First-principles data

RbI, two-dimensional crystal by GGA-PBEsol (remark: without LO-TO splitting) -> highest optical phonon frequency at Γ 82 cm-1
B2 HfRu (space group Pm-3m, #221) by GGA-PBEsol -> N(E) within ~0.2 eV of EF 0.228 states/eV per atom, average Fermi velocity 7.346 10⁵ m/s, VRH shear modulus G 105.0 GPa, Young's modulus (Voigt–Reuss–Hill average) 271.2 GPa, elastic constant C11 406.4 GPa, elastic constant C44 85.51 GPa
tetragonal KNa2CuO2 (space group I4mm, #107) by HSE -> calculated minimum direct band gap 3.709 eV
orthorhombic MnFeCoNi (space group Pmm2, #25), +1.6% biaxial strain in the (001) plane by GGA-PBEsol -> N(E) within ~0.2 eV of EF 1.251 states/eV per atom, average Fermi velocity 2.224 10⁵ m/s, spin polarisation near the Fermi level 31.64 %, largest local spin magnetic moment μ_spin 2.175 Bohr magnetons, mean in-plane stress (negative in compression) 8.383 GPa
ZrGeSiS6 (space group P2) by HSE06@PBE -> calculated bandgap energy 2.49 eV
tetragonal KRuO4 (space group I41/a, #88) by GGA-PBE (remark: doubtful: the average over energy may be far from the value at the Fermi level itself, and can even change the other way) -> N(E) within ~0.4 eV of EF 0.540 states/eV per atom, spin polarisation near the Fermi level 54.06 %
wurtzite BP by LAK -> formation enthalpy -0.48 eV per atom; vs lab value: BP (cubic, F-43m): formation enthalpy -115.5 kJ/mol (298 K)
monoclinic Co6Pd (space group C2/m, #12), -3% biaxial strain in the (100) plane, other dimensions held by MEAM (force field) -> E_strain 38.10 meV atom⁻¹, mean in-plane stress (negative in compression) -18.68 GPa